First-principles data

vdW-DF-cx gives ordered TiSi$_{0.5}$Ge$_{0.5}$ in C2/m a density of states within about 0.2 eV of the Fermi energy of 0.524 states/eV per atom and an average electron speed at the Fermi level of 3.408 10⁵ m/s.

DFT-PBEsol predicts that HfRuB in P$\bar{6}$2m (lattice fixed to that of HfFeB) has a density of states within about 0.2 eV of the Fermi energy of 0.293 states/eV per atom.

DFT-PBE predicts that NbOsO4 in Cmmm has a density of states within about 0.2 eV of the Fermi energy of 0.497 states/eV per atom, a G$_{VRH}$ of 99.27 GPa, a polycrystalline Young's modulus (Hill) of 263.0 GPa, a Poisson's ratio (Voigt–Reuss–Hill average) of 0.325, a longitudinal wave velocity of the polycrystalline aggregate of 6.750 km s⁻¹ and an isotropic aggregate V$_{S}$ of 3.439 km s⁻¹.

DFT-PBEsol predicts that SnSi$_{2}$Ge$_{3}$ in P3m1 (-1.5% uniaxial deformation along [1$\bar{1}$00]) has a density of states within about 0.2 eV of the Fermi energy of 0.028 states/eV per atom, a strain energy of 1.916 meV atom⁻¹ and a uniaxial stress (tension positive) of -1.680 GPa.